Q: What does WC give for a (001)-oriented surface of ZrRuIn (Cmcm) (d_slab = 11.0 Å)?
A: The near-Fermi-level density of states (DOS, window half-width ≈ 0.2 eV) is 0.873 states/eV per atom.

Q: What does r²SCAN+SOC give for a (010)-oriented surface of SrAgAl2Si (Imm2) (d_slab = 4.4 Å)?
A: The near-Fermi-level density of states (DOS, window half-width ≈ 0.2 eV) is 0.231 states/eV per atom.

Q: What does DFT (PBEsol) give for a (110)-oriented surface of CaAuAgIn (F-43m) (d_slab = 7.3 Å) (remark: doubtful)?
A: The near-Fermi-level density of states (DOS, window half-width ≈ 0.2 eV) is 0.374 states/eV per atom.

Q: What does MS-B86bl give for a (11-20)-oriented surface of ordered InP0.5As0.5 (P-6m2) (d_slab = 5.8 Å) (remark: doubtful)?
A: The near-Fermi-level density of states (DOS, window half-width ≈ 0.2 eV) is 0.424 states/eV per atom.